Computed values

Within r2SCAN+D4, CaMn2O4 (space group Pbcm, orthorhombic) is found to have a longitudinal speed of sound of 7.07 km/s, a transverse speed of sound of 4.11 km/s and a Debye temperature of 611 K.